DFT results

Calculations on the neutral Se vacancy (V_{Se}) in cesium hexachloroselenate (Fm3̄m) (supercell size: 36 atoms, reference: pure elements) with r²SCAN yield a defect formation enthalpy ΔHf of 4.68 eV.

With HSE, we obtain for the (11-20) surface of SrPdTe (P-6m2) (4.6 Å film) a calculated band gap of 1.83 eV.

With HSE, we obtain for Ba₂YO₃F (P4/nmm) an E_form of -3.30 eV/atom.

With r2SCAN+rVV10, we obtain for a neutral Ca-on-Cr antisite in CaCr2B6 (Immm) (27-atom cell, from the pure elements) (remark: doubtful: it includes the strain energy of another functional's geometry) a defect formation enthalpy ΔHf of 5.29 eV.

With GGA-PBEsol, we obtain for TiAg4Al (Cmmm) an E_form of -0.09 eV/atom.

Calculations on the (010) surface plane of Hf₂CoAu intermetallic (P2₁/m) (d_slab = 4.2 Å) with GGA-PBEsol yield a WF of 4.23 eV.

Calculations on the (110) surface plane of AgCu₄Zn₅ intermetallic (P4/mmm) (d_slab = 4.0 Å) with GGA-PBEsol yield a WF of 4.48 eV.

With WC, we obtain for Al₂InSi₃C₃N₃ (P31m) a mixing energy relative to AlSiCN and InSiCN in the P3m1 structure of -13.57 meV atom⁻¹.

With GGA-PBEsol, we obtain for YSiO (R3̄m) (remark: without LO-TO splitting) a highest optical phonon frequency at Γ of 445 1/cm.

Calculations on the neutral Te vacancy (V_{Te}) (site 3 of 3) in HgZnSTe (P3m1) (supercell size: 36 atoms) with MGGAC yield a calculated max. energy gap near EF of 1.310 eV and a calculated ε(lowest unoccupied) − ε(highest occupied) of 1.310 eV.

With GW (G₀W₀@HSE06), we obtain for the strontium lead titanium oxide SrPbTi₆O₁₄ (Pm) a 50th-percentile optical transition energy of 8.816 eV.

With HSE, we obtain for the (010) surface plane of CsHgFCl₂ (P2₁/m) (d_slab = 9.0 Å) (remark: doubtful: the cells may differ in a second way, such as a distortion that only some of them made, so their differences needn't come from the stated change) a calculated band gap of 3.94 eV.

Calculations on ScMo₂In₄ intermetallic (I4/mmm) with GGA-PBEsol yield a bulk elastic modulus of 123 GPa.

With r²SCAN, we obtain for Ge substituting for N in La4N2Se3 (C2/c) (12.5% Ge) a total spin magnetic moment of the cell of 1 Bohr magnetons and a maximum local spin moment of 0.356 Bohr magnetons.

Calculations on the (110) surface plane of zirconia (C2/m) (d_slab = 9.0 Å) with r²SCAN yield an ionisation energy of 7.34 eV.

With r2SCAN+D3(BJ)-ATM, we obtain for the (100) surface of TlSe-type InGaSe2 (I4/mcm) (8.1 Å film) a surface energy σ of 0.23 J m-2.